{"compound": "LiAg3In2Cl6", "space_group": "C2, monoclinic", "method": "DFT-PBEsol", "remark": "doubtful: the cell and its end members may not have kept one structure", "energy relative to the composition-weighted average of Li2InCl3 and Ag2InCl3 in their Immm forms [meV per atom]": 3.230}